Crystal	Case	Method	Remark	Result
bare Cu(100) slab	surface Cu atom (bonded to 8 Cu, and to O of the adsorbate; level with the adsorbate-free surface's top heavy atom; one of 4 alike) beside intact adsorbed Mo(CO)6, coverage 0.99 per nm²	r2SCAN on r2SCAN+rVV10 geometries	at best metastable, as a reacted form is lower	net Bader charge of the copper atom in the ground state 0.14 e; Bader atomic charge q(Cu) in the core-hole final state, hole charge counted 0.61 e
crystalline Si<sub>3</sub>Ge (P-4m2) with 7.5×10²⁰ cm⁻³ of V impurities at 2.08% Si-site occupancy	ordered alloy, periodic array of neutral dopants, site beside 2 Si and 2 Ge, at the undoped r2SCAN lattice, site symmetry mm2, no spin-orbit coupling	r2SCAN	not checked against measurements; another form is close in energy, and other methods may prefer it; other states lie between the host-like edges	calculated Δ(E<sub>C</sub> − E<sub>V</sub>) on doping for the host-like band edges 0.253 eV
freestanding (100)-oriented film of rocksalt MgO (Fm-3m, 7 cation layers thick)	3×3 cell, bare, doped with 1 Ba for Mg per 79 Å² cell, dopants in the second cation layer	LDA on r2SCAN+rVV10 geometries	the same calculation in r2SCAN+rVV10 missed its lab check	segregation energy of Ba from the film's middle, negative if favorable -0.390 eV per Ba
a-InGaO (In:Ga = 1:1)	O atom (bonded to 1 In and 2 Ga; 3.23 Å from the defect) at interstitial H (charge -1; as H on metal; nearest metals In at 1.8 Å, In at 2.1 Å, In at 3.1 Å, Ga at 3.3 Å and Ga at 3.3 Å)	LAK on r2SCAN geometries	such values missed their lab check; a learned potential made the glass; usually not the lowest form at this charge; includes a lasting rearrangement of the glass	¹⁷O NMR quadrupolar coupling parameter C_Q 4.75 MHz
amorphous SiO2 between Ru(0001) electrodes with 1.1 more O per nm²	Si atom (bonded to 3 O at 1.61 to 1.67 Å and 1 Si at 2.51 Å; 1.2 Å from the defect's centre; 3.5 Å into the amorphous SiO2 from the electrode's outer plane) at an O vacancy (3.8 Å into the amorphous SiO2 from the electrode's outer plane) in a stack	PBEsol ΔSCF on r2SCAN geometries	atoms' shifts narrowly missed their lab check; one small model of the interface; the frozen core made Si's shifts 12% too large in test molecules	defect-induced shift in the Si 2p binding energy of the same atom -0.79 eV; initial-state contribution to the Si 2p core-level shift relative to the same atom without the defect -0.36 eV; final-state relaxation contribution to the Si 2p BE shift vs. the same atom with no defect -0.43 eV
TiN(111), with a full layer of O in the places of the next N, and H on one O in three	reaction O-H* + ZnEt2 → O-ZnEt* + C2H6 (first ligand exchange), 0.93 nm² cell	transition-state theory on rev-vdW-DF2//r2SCAN+rVV10	r2SCAN+rVV10 missed its lab check on barriers	log10 of the rate coefficient in s⁻¹ for crossing the barrier out of the adsorbed state at 100 °C 11.8; log10 of the rate coefficient in s⁻¹ for crossing the barrier out of the adsorbed state at 200 °C 12.0; log10 of the rate coefficient in s⁻¹ for crossing the barrier out of the adsorbed state at 300 °C 12.1; log10 of the rate coefficient in s⁻¹ for crossing the barrier out of the adsorbed state at 400 °C 12.1
near-interfacial V_O defect with one S atom added, a-SiO<sub>2</sub> on a-InGaZnO<sub>4</sub>	3.3 Å into the amorphous InGaZnO4 from interface 1	HSE06	one site in one model; one charge is only metastable; the passivant doesn't stay bonded at the defect; includes a wider rearrangement of the stack; an unsure charge correction; its depth differs with its charge; this method missed its lab check	ε(+4/+3) − E<sub>VBM</sub>, a-InGaZnO<sub>4</sub> 4.18 eV
near-interface H interstitial at Al<sub>2</sub>O<sub>3</sub> on In<sub>0.5</sub>Ga<sub>0.5</sub>As(110)	0.3 Å into the amorphous Al2O3 from interface 2, the lower (110) face of In0.5Ga0.5As against Al2O3, bonded to 1 As at charge +1, bonded to 1 As at charge -1	HISS	one site in one model; includes a wider rearrangement of the stack; the same calculation in HSE06 missed its lab check	effective correlation energy U (negative for negative-U behavior), charge state 0 0.36 eV